First-principles data

compound & symmetry & case & functional & remark & electron effective mass [m_e] \\
\hline
Al6PAs5 & Pm & -4.5% biaxial strain in the (001) plane & rSCAN & - & 0.30 \\
antiperovskite Na$_3$OCl & - & +2% biaxial strain in the (111) plane & PBEsol & - & 0.35 \\
ScPb2NbO6 & Pmm2 & - & r2SCAN & doubtful & 0.99 \\
AlPN2 & - & sheet & r2SCAN & - & 0.30 \\